Computed values

According to LAK on r2SCAN geometries, an O atom (bonded to 3 In; 2.97 Å from the defect) at an O vacancy (charge +2; the missing O was bonded to 2 In and 2 Zn; nearest metals Zn at 1.8 Å, Zn at 2.1 Å, In at 2.3 Å, In at 2.7 Å and Ga at 3.3 Å) in amorphous In-Ga-Zn oxide (In:Ga:Zn = 2:1:1) (remark: such values missed their lab check; a learned potential made the glass; includes a lasting rearrangement of the glass) has a quadrupole coupling C_Q of ¹⁷O of 4.47 MHz.
According to r2SCAN+rVV10, Sr-doped monoclinic HfO₂ (P21/c) with Sr on 3.12% of cation sites and charge-compensating vacancies on 1.56% of O sites (film constrained in plane to the (001) net of the polar phase, biaxially strained by +1%, own lowest-energy orientation, alloy modeled by one Hf₃₁SrO₆₃ SQS) has a mean Bader charge of Sr of 1.59 e, a mean Bader charge of Hf of 2.72 e and a mean Bader charge of O of -1.36 e.
At the DFT-HSE06 level, the Sb_{Ga} defect in InGaZnO₄ in P2/m (ordered cation sublattice, most stable configuration taken separately for each charge state) (remark: not checked against measurements) shows a lowest principal value of the elastic dipole (positive if it expands the crystal) (charge +2, Fermi level at the valence band top) of 6.6 eV, a middle principal value of the elastic dipole (positive if it expands the crystal) (charge +2, Fermi level at the valence band top) of 10.6 eV and a highest principal value of the elastic dipole (positive if it expands the crystal) (charge +2, Fermi level at the valence band top) of 17.8 eV.
According to ωB97X-D3(BJ), gaseous AsMe (name: methylarsenic) has a zero-point energy of 0.974 eV, a lowest harmonic wavenumber of 607 cm-1 and a highest harmonic wavenumber of 3146 cm-1.